{"formula": "aluminum arsenide", "case": "-0.75% isotropic strain within the (001) plane", "xc": "GFN1-xTB (tight binding)", "energy relative to the unstrained cell [meV/atom]": 0.577, "mean in-plane stress, positive in tension [GPa]": -0.597}
{"formula": "SiGeAs2O", "sg": "P2_1", "xc": "DFT-PBEsol", "volume [Å³/atom]": 20.3}
{"formula": "NbWSe2Te2", "sg": "P3m1", "case": "+3% biaxial strain in the (0001) plane", "xc": "rev-vdW-DF2", "calculated band gap [eV]": 0.00}
{"formula": "InGa3Al2N6 (indium gallium aluminum nitride)", "sg": "P3m1", "case": "+2.4% isotropic strain within the (0001) plane", "xc": "HSE06@PBE", "calculated band gap [eV]": 2.01}
{"formula": "YHfRu2 intermetallic", "sg": "P4/mmm", "case": "-3.6% isotropic strain within the (001) plane", "xc": "rVV10", "density of states within about 0.2 eV of the Fermi level [states/eV per atom]": 0.416, "mean Fermi velocity [10⁵ m/s]": 6.698}
{"formula": "Mo10Ge3Si3", "sg": "Fmm2", "case": "-2.4% uniaxial strain along [100]", "xc": "DFT-PBE", "density of states within about 0.4 eV of the Fermi level [states/eV per atom]": 0.620, "energy relative to the unstrained cell [meV/atom]": 8.524, "uniaxial stress, positive in tension [GPa]": -7.823}
{"formula": "cobalt aluminide", "sg": "P2_13", "case": "+2.4% isotropic strain within the (111) plane", "xc": "PET-OMat-S (machine-learned potential)", "volume [Å³/atom]": 12.4}
{"formula": "Y2ScAlO6 (yttrium scandium aluminum oxide)", "sg": "P-6m2", "xc": "DFT (LDA)", "volume [Å³/atom]": 12.1}